DFT results

SevenNet-l3i5 (machine-learned potential) run on orthorhombic IrRuRh₃NiAl₆ (space group Fmmm) finished: shear modulus (Hill average) = 56.47 GPa, Young's modulus (Hill average) = 154.6 GPa, highest zone-centre vibration of the computed cell = 344.1 cm⁻¹, energy of mixing from Ru2Rh3NiAl6 and Ir2Rh3NiAl6 in the Pmmm structure = -3.423 meV/atom, Poisson's ratio (Hill average) = 0.368, longitudinal speed of sound in a polycrystal = 5.643 km/s
PBEsol run on hexagonal AgCu₂Sn (space group P-6m2), Cd_Sn, 1-in-8 replacement finished: substitution energy = 0.46 eV